Computed values

a-InGaZnO4 (low density, 5.53 g/cc), O atom (of a hydroxyl; neighbours Ga at 1.98 Å (which has 5 O), Zn at 2.04 Å (5 O), Ga at 2.26 Å (5 O); H at 0.967 Å; 0.97 Å from the defect) at interstitial H (charge +1; as a hydroxyl; nearest metals Zn at 2.4 Å, Ga at 2.6 Å, Ga at 2.6 Å, In at 3.1 Å and Zn at 3.2 Å) | r²SCAN ΔSCF (remark: a learned potential made the glass; without the cell's charged background, about 0.2 eV higher per unit of positive charge) | E_B(O 1s) − ⟨E_B(O 1s, defect-free film)⟩: 1.79 eV
amorphous ZrO2/amorphous Al2O3 heterostructure, O atom (bonded to 3 Al at 1.76 to 1.83 Å; 2.4 Å from the defect's centre; 3.8 Å into the amorphous Al2O3 from the interface) at an O vacancy (charge +2; 3.1 Å into the amorphous Al2O3 from the interface) in a stack | r²SCAN ΔSCF on HSE06 geometries (remark: atoms' shifts narrowly missed their lab check; one small model of the interface; includes a wider rearrangement of the stack; atoms move off their sites; the defect has rebonded away from its first site) | O 1s core-level shift relative to the same atom in the defect-free structure: 0.91 eV
am-HfO2 with a surface OH concentration of 6.7 per nm², O atom (bonded to C and Hf, and to Hf of the surface; accepting an H bond from O; one of 3 alike) of intact adsorbed Hf(OMe)4, θ = 0.84 nm⁻² | PBEsol ΔSCF on r²SCAN+rVV10 geometries (remark: not checked against measurements; one small patch, and a learned potential made the glass) | O 1s binding energy shift relative to O bonded to C and Hf in gas-phase Hf(OMe)4: -1.05 eV
SiO2-on-Si3N4 structure (model no. 2), O atom (bonded to 2 Si at 1.69 to 1.70 Å with an angle of 115°; 2.3 Å from the defect's centre; 2.1 Å into the amorphous Si3N4 from the interface) at a Si dangling bond (backed by three N) (charge 0; spin moment 1 μB; 2.3 Å into the amorphous Si3N4 from the interface) in a stack | HSE06 ΔSCF (remark: atoms' shifts narrowly missed their lab check; one small model of the interface; the mean of any spin-split line) | O 1s core-level shift relative to the same atom in the defect-free structure: 0.00 eV
o-phase Hf0.5Zr0.5O2(100) on an amorphous Al2O3 layer, O atom (bonded to 3 Al at 1.76 to 1.98 Å; 2.6 Å from the defect's centre; 2.0 Å into the amorphous Al2O3 from the interface) at interstitial H (charge +1; 1.5 Å into the amorphous Al2O3 from the interface) in a stack | PBEsol ΔSCF on HSE06 geometries (remark: atoms' shifts narrowly missed their lab check; one small model of the interface; the alloy is an ordered stand-in) | O 1s core-level shift relative to the same atom in the defect-free structure: 0.23 eV | O 1s initial-state shift referenced to the same atom without the defect: 0.21 eV | core-hole screening contribution to the O 1s shift with respect to the same atom in the absence of the defect: 0.02 eV
amorphous In-Ga-Zn oxide (In:Ga:Zn = 5:1:3), O atom (neighbours Ga at 1.90 Å (which has 5 O), Zn at 2.16 Å (4 O), In at 2.16 Å (5 O), Zn at 2.17 Å (5 O); 2.49 Å from the defect) at an O vacancy (charge +2; the missing O was bonded to 3 In and 1 Ga; nearest metals In at 2.3 Å, In at 2.3 Å, Ga at 2.5 Å, In at 2.6 Å and In at 3.4 Å) | r²SCAN ΔSCF (remark: not checked against measurements; a learned potential made the glass; without the cell's charged background, about 0.2 eV higher per unit of positive charge) | E_B(O 1s) − ⟨E_B(O 1s, defect-free film)⟩: 0.23 eV
nitrided SiO2/4H-SiC (polar faces), O atom (bonded to 3 Si at 1.82 to 1.86 Å; 4.2 Å from the defect's centre; 1.0 Å into the amorphous SiO2 from the interface at the Si face (0001) of 4H-SiC) at an O vacancy (charge +2; 3.0 Å into the amorphous SiO2 from the interface at the Si face (0001) of 4H-SiC) in a stack | HSE06 ΔSCF (remark: atoms' shifts narrowly missed their lab check; one small model of the interface; not converged with the cell's size) | O 1s core-level shift relative to the same atom in the defect-free structure: 2.67 eV
Mo(110) with one threefold-site O atom per two top-layer Mo atoms (2×1 periodicity), O atom (in C2H5O; bonded to C, and to 3 Mo of the surface) of reacted SiMe3(OEt) (split into C3H9Si (on O) and C2H5O (on Mo)), θ = 0.89 nm⁻² | RPBE ΔSCF on r²SCAN+rVV10 geometries (remark: not checked against measurements; other products may be lower) | core-level O 1s binding-energy shift (relative to O bonded to C and Si in gaseous SiMe3(OEt), after adding the adsorbate-free surface's work function): -0.39 eV
bare β-Si3N4 (0001) surface, O atom (in C2H5O; bonded to C, and to Si of the surface) of reacted EtOH (split into C2H5O (on Si) and H (on N)), θ = 0.67 nm⁻² | HSE06 ΔSCF on r²SCAN+rVV10 geometries (remark: not checked against measurements; the surface is metastable, as it has a lower form; other products may be lower) | core-level O 1s binding-energy shift (relative to O bonded to H and C in gaseous EtOH): -1.72 eV
non-crystalline In-Ga oxide of metal composition In:Ga = 1:1, O atom (neighbours Ga at 2.02 Å (which has 5 O), In at 2.17 Å (5 O), In at 2.19 Å (6 O), Ga at 2.27 Å (4 O); 2.37 Å from the defect) at an O vacancy (charge 0; the missing O was bonded to 3 In and 1 Ga; nearest metals Ga at 1.8 Å, In at 1.8 Å, In at 2.2 Å, In at 2.5 Å and Ga at 3.3 Å) | HSE06 ΔSCF on r²SCAN geometries (remark: not checked against measurements; a learned potential made the glass) | E_B(O 1s) − ⟨E_B(O 1s, defect-free film)⟩: -0.03 eV
SiO2 on Si(001) under 1.5% biaxial compression, O atom (bonded to 2 Si at 1.61 Å with an angle of 134°; 2.7 Å into the amorphous SiO2 from the interface) in a stack | HSE06 ΔSCF (remark: atoms' shifts narrowly missed their lab check; one small model of the interface) | O 1s binding energy shift relative to the average inside the amorphous SiO2: -0.04 eV
non-crystalline In-Zn oxide of metal composition In:Zn = 1:5, O atom (neighbours Zn at 1.92 Å (which has 4 O), Zn at 1.98 Å (4 O), Zn at 2.01 Å (4 O), In at 2.25 Å (5 O)), quenched sample no. 1, free of defects | HSE06 ΔSCF on r²SCAN geometries (remark: not checked against measurements; a learned potential made the glass) | E_B(O 1s) − ⟨E_B(O 1s, defect-free film)⟩: 0.03 eV
non-crystalline In-Ga oxide of metal composition In:Ga = 2:1, O atom (neighbours Ga at 1.86 Å (which has 4 O), Ga at 1.88 Å (4 O), In at 2.08 Å (5 O); 1.87 Å from the defect) at an O vacancy (charge +2; the missing O was bonded to 3 In and 1 Ga; nearest metals Ga at 2.1 Å, In at 2.4 Å, In at 2.6 Å, Ga at 3.2 Å and In at 3.3 Å) | HSE06 ΔSCF on r²SCAN geometries (remark: not checked against measurements; a learned potential made the glass; without the cell's charged background, about 0.2 eV higher per unit of positive charge) | E_B(O 1s) − ⟨E_B(O 1s, defect-free film)⟩: 0.93 eV
metal-insulator-metal stack of monoclinic (010) HfO2 with (001) TiN electrodes, O atom (bonded to 3 Hf at 2.06 to 2.25 Å and 1 La at 2.38 Å; bonded to the added La; 4.4 Å into the monoclinic HfO2(010) from the electrode's outer plane) at La on Hf's site (2.8 Å into the monoclinic HfO2(010) from the electrode's outer plane) in a stack | r²SCAN ΔSCF (remark: atoms' shifts narrowly missed their lab check; one small model of the interface; the stack has a lower, rebuilt form; the shift's zero is unsure by a few tenths of an eV) | O 1s CLS vs. the average BE 3–5.5 Å from the metal in defect-free m-HfO2(010): -0.10 eV
Ga2O3 in the amorphous state, O atom (neighbours Ga at 1.95 Å (which has 4 O), Ga at 1.95 Å (3 O), Ga at 1.96 Å (5 O); 2.04 Å from the defect) at an O vacancy holding one H (charge -1; as H on metal; the missing O was bonded to 3 Ga; nearest metals Ga at 1.7 Å, Ga at 1.8 Å, Ga at 2.5 Å, Ga at 3.0 Å and Ga at 3.7 Å) | HSE06 ΔSCF on r²SCAN geometries (remark: not checked against measurements; a learned potential made the glass; metals trap two of the electrons, and in HSE06 such forms are almost never as stable as charge +1; without the cell's charged background, about 0.2 eV higher per unit of positive charge) | E_B(O 1s) − ⟨E_B(O 1s, defect-free film)⟩: -0.39 eV
zinc(II) oxide, point defect Br(O), charge +1, atom: O with 4 Zn at 1.93 to 1.98 Å, 3.3 Å from the defect | PBEsol ΔSCF on r²SCAN geometries (remark: such values missed their lab check) | ΔBE(O 1s) vs. defect-free bulk: 0.46 eV